formula, space group, system, functional, result, experimental value
ordered ZnTe0.2Se0.8, #119, -, r²SCAN, bulk modulus B 62 GPa, -
aubertite (CuAl(SO4)2Cl·14H2O), -, -, r2SCAN+rVV10, shear modulus μ 10.4 GPa; modulus of elasticity in tension 28.3 GPa; negative ratio of transverse to axial strain 0.36; ρ 1.90 g/cm³; bulk modulus 32.6 GPa; elastic anisotropy (universal index) 0.63, "density = 1.83 g/cm³ (aubertite, calculated from X-ray cell)"
Y2RuInC, #123, 99Ru Mössbauer spectrum, r²SCAN, ruthenium isomer shift referenced to metallic ruthenium -0.16 mm/s; nuclear quadrupole coupling constant of ruthenium -1.62 mm/s; electric field gradient V_zz at Ru -20.9 ×10²¹ V/m²; quadrupole asymmetry parameter for ruthenium 0.00, -
ScPt5, #189, -, r²SCAN, hyperbolic bandwidth 0.00 eV; average interband contribution to Im(ε) in the 800–2500 nm range 50, -
Co2Pd, Fd-3m, -, r²SCAN, mean Bader atomic volume of cobalt 10.7 Å3; mean Bader atomic volume of palladium 15.9 Å3, -
Rh2AuBi2, #127, -, r²SCAN, interband imaginary permittivity ε″ at 0.5 eV 89; interband imaginary permittivity ε″ at 0.75 eV 69; interband imaginary permittivity ε″ at 1 eV 54; interband imaginary permittivity ε″ at 1.25 eV 33; interband imaginary permittivity ε″ at 1.5 eV 24; interband imaginary permittivity ε″ at 2 eV 18, -
CaGaSbO5, C2/c, -, r²SCAN, conduction-band density-of-states effective mass 0.36 mₑ; N_c at 300 K 5.4e+18 cm^-3; energy separation to the next conduction band 2.75 eV; hole mass 2.9 mₑ; effective hole mass for density of states calculations 3.8 mₑ; effective density of states at the valence band edge at 300 K 1.8e+20 cm^-3, -
CaRh2Ga2, P4/mbm, -, r²SCAN, atomic volume 16 Å³/atom, -
K3Ca2PaSe6, #12, -, r2SCAN+rVV10, electric field gradient V_zz at Ca 0.63 ×10²¹ V/m²; quadrupole asymmetry parameter for calcium 0.12; abs(C_Q) for Ca 0.622 MHz; highest NQR transition frequency for Ca 0.133 MHz; electric field gradient V_zz at Pa 5.04 ×10²¹ V/m²; quadrupole asymmetry parameter for protactinium 0.06, -
AlTa4Te4Se4, F-43m, -, r2SCAN+rVV10, ΔH_f -0.7 eV/atom, -
Sc2Zr, #15, -, r²SCAN, "relative change in magnetic moment per unit volumetric strain, (dM/M)/(dV/V) 8.53; bulk modulus 65.6 GPa", -
N3SO2F, #9, -, r2SCAN+rVV10, conduction-band effective mass 10.00 mₑ, -
Cs2SiH4F2, #12, -, r²SCAN, atomic volume 17 Å³/atom, -
V11FeB8, #10, -, r²SCAN, electric field gradient V_zz at Fe 0.96 ×10²¹ V/m²; quadrupole asymmetry parameter for iron 0.27, -
Sc6RuGa2, #189, -, r²SCAN, ΔH_f -0.5 eV/atom, -
BaSrIn, #62, -, r²SCAN, density of electronic states at ε_F 1.29 per eV per atom, -
Na2TmWO4(PO4), #73, -, r²SCAN, ΔH_f -2.8 eV/atom, -
Al(OH)3, #19, -, r2SCAN shifted to the HSE06 gap, "index of refraction along a at a wavelength of 589 nm 1.60; n (E ∥ b, λ = 589 nm) 1.62; refractive index n_c at 589 nm 1.63", "Al(OH)3 (P21/c): refractive index = 1.57 (mean index); Al(OH)3 (gibbsite, P21/c): refractive index = 1.566 (at 589 nm)"
YCrMoO6, P-31c, -, r2SCAN+U, absolute difference between majority- and minority-spin VBM energies 1.34 eV; width of the fully spin-polarized energy window above the CBM 0.17 eV, -
ErCo3B2, #191, -, r²SCAN, interband imaginary permittivity ε″ at 0.5 eV 42; interband imaginary permittivity ε″ at 0.75 eV 40; interband imaginary permittivity ε″ at 1 eV 35; interband imaginary permittivity ε″ at 1.25 eV 28; interband imaginary permittivity ε″ at 1.5 eV 26; interband imaginary permittivity ε″ at 2 eV 19, -
SrIr4In2Ge4, #121, -, r²SCAN, ΔH_f -0.5 eV/atom, -
Ba3Mg7In2, P2/m, -, r²SCAN, shortest Mg–In bond length 2.92 Å; shortest Ba–In bond length 3.68 Å, -
ordered AgI0.75Br0.25, #121, -, r2SCAN+rVV10, shear modulus μ 3.3 GPa; modulus of elasticity in tension 9.5 GPa; negative ratio of transverse to axial strain 0.45; ρ 5.56 g/cm³; bulk modulus 32.9 GPa; elastic anisotropy (universal index) 2.2, -
Cu2FeO4, #6, -, r2SCAN+U, shortest Cu–O bond length 1.90 Å; shortest Fe–O bond length 1.98 Å, -